Computed values

r²SCAN gives an In atom (neighbours O at 2.10, 2.13, 2.17, 2.20 and 2.28 Å; nearest metal Zn at 3.08 Å; 5.01 Å from the defect) at an O vacancy (charge +1; the missing O was bonded to 2 In and 1 Ga; nearest metals In at 1.7 Å, Ga at 1.9 Å, In at 2.3 Å, Ga at 3.7 Å and Ga at 3.7 Å) in InGaZnO4 (amorphous) (remark: a learned potential made the glass; this form is never the stable one in HSE06) a net s spin on the atom (in its PAW sphere) of 0.002 electrons, a net p spin on the atom (in its PAW sphere) of 0.001 electrons and a net d spin on the atom (in its PAW sphere) of 0.001 electrons.